{"formula": "PdCo₄CeP₃", "sg": "Cmcm", "xc": "r2SCAN meta-GGA", "average volume per atom [Å3/atom]": 13.9}